compound, symmetry, case, theory, remark, result
BaCaHf2O6, "P4mm, #99", -, MACE-MPA-0 (machine-learned potential), -, E_form -3.5 eV per atom
CoRuGeSi, "P4mm, #99", -, rev-vdW-DF2, -, DOS within ~0.2 eV of E_F 0.708 states/eV per atom; average v_F 2.348 10⁵ m/s
Nb3CN2, "Pmmn, #59", (001) plane strained biaxially by -3%, PBE, -, DOS within ~0.4 eV of E_F 0.444 states/eV per atom; energy relative to the unstrained structure 34.80 meV/atom; average in-plane stress (σ_xx + σ_yy)/2 (tensile > 0) -17.32 GPa
hexagonal WO3, P6/mmm, -, PBE, -, shear modulus (VRH average) 113.5 GPa; aggregate Young's modulus Y (VRH) 280.6 GPa; structural energy difference relative to the P4/ncc form 33.41 meV/atom; ν_VRH 0.236; isotropic aggregate V_P 7.226 km s⁻¹
CaBe2As2, P-3m1, -, CHGNet 0.3.0 (machine-learned potential), -, average volume per atom 18 Å^3/atom
Ti4IrNi3, "P4/mmm, #123", -, MACE-MPA-0 (machine-learned potential), -, min. optical phonon freq. at Γ (imag. as negative) -78.43 1/cm
VTe2, -, sheet, PBE, doubtful, total magnetic moment per atom 0.2 μ_B/atom
Sr2MgReO6, "Fm-3m, #225", sheared by +1.2% between the [001] and [110] axes, PBE, -, total magnetic moment per atom 0.1 μ_B/atom
Zn3SiO5, P4/nmm, "+1% biaxial strain in the (001) plane, other dimensions held", LDA, -, calculated lowest direct band-gap energy E_dir 1.724 eV
InMgBiH6, P3m1, -, PBEsol, -, E_form 0.3 eV per atom
TaNbW2Mo2, "Amm2, #38", (100) plane strained biaxially by -0.8%, PBEsol, -, average volume per atom 16 Å^3/atom
SnPb2SiGe4, "Amm2, #38", (010) plane strained biaxially by -1.5%, PBE, -, energy relative to the unstrained structure 3.822 meV/atom; average in-plane stress (σ_xx + σ_yy)/2 (tensile > 0) -1.417 GPa